| Crystal | Symmetry | Method | E_form [eV per atom] |
|---|---|---|---|
| CsKNa2Mg4Bi4 | I4mm | PET-OMAD-S (machine-learned potential) | -0.4 |